Simulation summary

Crystal; Space group; System; Functional; Remark; Result
IrIn2BiO8; Cmmm; -; r²SCAN; not the ground state; "lattice parameter a 6.732 angstrom; unit-cell edge length b 6.913 angstrom; lattice parameter c 6.536 angstrom"
Ti2CoNiSi2; No. 26; -; r²SCAN+rVV10; -; formation energy -0.83 eV per atom
rhodium(III) bromide (RhBr3); No. 12; nanosheet, 4 layers thick; PET-MAD-S 1.6+D3(BJ) (machine-learned potential); -; cleavage energy 0.28 J/m^2
Ca2Pt3Sn; R-3m; Au substituting for Pt, 1 in 12; optB88-vdW; -; electronic density of states near the Fermi level (within about 0.4 eV) 0.449 states/eV per atom
half-Heusler TiPtGe; F-43m; Mo substituting for Ge, 25% Mo; WC; doubtful: the moment doesn't fit the electron count, so bands are partly filled on this k-mesh; "total magnetization of the cell 0.638 Bohr magnetons; highest spin magnetic moment among all atomic sites 0.546 Bohr magnetons"
Pd5Zn2Si; No. 55; -; PET-OMAD-S (machine-learned potential); without LO-TO splitting; highest-frequency Γ mode without LO–TO splitting 353 cm⁻¹
Cs4K3RbHg4Te4; No. 16; -; HSE; -; "density 5.002 g/cm³; mean NN distance 3.712 angstrom; lattice parameter a 8.769 angstrom; unit-cell edge length b 8.781 angstrom; lattice parameter c 8.826 angstrom; average distance between Rb and its 8 nearest neighbours 3.690 angstrom"
RbNa4I5; No. 12; (110) surface, 8.8 Å thick film; N12; doubtful: it includes the strain energy of another functional's geometry; surface energy γ 0.14 J/m^2